Calculated properties

HSE06 run on zinc blende AlP (F-43m, #216) finished: volume = 20 Å^3/atom